Within PET-MAD-S 1.6 (machine-learned potential), ordered In0.5Ga0.5P (P3m1) (-1.2% (0001) biaxial strain) is found to have an energy relative to the unstrained structure of 3.352 meV per atom and an average in-plane stress (tensile positive) of -1.986 GPa. ordered Si0.5Ge0.5NF (Cmmm) (at 1.5 GPa) was studied in PBE+D3(BJ), where its average volume per atom equals 10.0 A^3/atom. Pb2ZrTaO6 (P4/mmm) was studied in DFT (PBEsol), where its average volume per atom equals 13.7 A^3/atom. Within WC, CaHfO2S (P4/mmm) (at 3 GPa) is found to have a calculated minimum direct band gap of 2.658 eV. Within DFT (PBEsol), the Ir-Cu compound Ir2Cu (I4/mcm) (+1% (001) biaxial strain) is found to have a lattice strain Δd/d_0 of the (001) planes of -0.980 %. Within DFT-LDA, KLaSn2O6 (P4/mmm) is found to have a mass per unit volume of 6.506 g cm⁻³, a mean nearest-neighbor separation of 2.166 Å, a unit cell dimension a of 4.011 Å, a c-axis lattice parameter of 8.111 Å and an avg. NN distance at the Sn site (6 neighbors) of 2.029 Å. Experiment gives In0.5Al0.5N (alloy, wurtzite, P63mc) an optical gap of 2.56 eV (film, sputtered on sapphire, degenerate n-type 10^20-10^21 cm-3, Burstein-Moss shifted). ordered In0.5Al0.5N (P3m1) was studied in HSEsol, where its calculated minimum direct band gap equals 1.901 eV. A 2D sheet of MnNi2Cl6 (manganese nickel chloride) was studied in DFT (PBEsol), where its unit cell dimension a equals 3.479 Å, its lattice parameter b equals 18.09 Å, its mean nearest-neighbor separation equals 2.378 Å and its distance between the outermost atomic planes equals 2.772 Å. Within revPBE+D3(BJ), the Li-Cd-Sn compound LiCdSn (P6_3/mmc) is found to have a calculated bandgap of 0.00 eV. Within DFT (PBE), WMo2CrN4 (tungsten molybdenum chromium nitride) (P3m1) (remark: doubtful) is found to have a unit cell dimension a of 2.841 Å, a c-axis lattice parameter of 11.10 Å, a mass per unit volume of 10.36 g cm⁻³, a mean nearest-neighbor separation of 2.124 Å, a minimum first-shell distance around Mo of 2.150 Å and a longest Mo–neighbour distance in the first coordination sphere of 2.243 Å. Within rev-vdW-DF2, BaPbO2 (barium lead oxide) (Pma2) is found to have a unit cell dimension a of 5.242 Å, a lattice parameter b of 5.592 Å, a c-axis lattice parameter of 5.454 Å, a mass per unit volume of 7.822 g cm⁻³, a mean nearest-neighbor separation of 2.348 Å and a minimum first-shell distance around O of 2.245 Å. In2GaAl3N6 (Cm) (-0.75% biaxial strain in the (001) plane) was studied in PBE+D3 (remark: doubtful), where its m_h* (harmonic average over directions) equals 0.600 m_0. Within DFT (PBEsol), LaCoSb3 (lanthanum cobalt antimonide) (C2/m) is found to have an average volume per atom of 24.3 A^3/atom. Within PBE+D3(BJ), TaHfSe4 (P-6m2) is found to have a mass per unit volume of 8.437 g cm⁻³, a mean nearest-neighbor separation of 2.637 Å, a unit cell dimension a of 3.524 Å, a c-axis lattice parameter of 12.36 Å and an avg. NN distance at the Hf site (6 neighbors) of 2.658 Å. W2MoSi6 (tungsten molybdenum silicide) (C222) (+1.5% axial strain in the [100] direction) was studied in MACE-MPA-0 (machine-learned potential), where its energy relative to the unstrained structure equals 4.113 meV per atom and its uniaxial stress σ (positive in tension) equals 6.413 GPa. ordered Hf0.2Zr0.8N (I4/m) was studied in DFT-LDA, where its density of states N(E) averaged over approximately E_F ± 0.2 eV equals 0.308 states/eV per atom.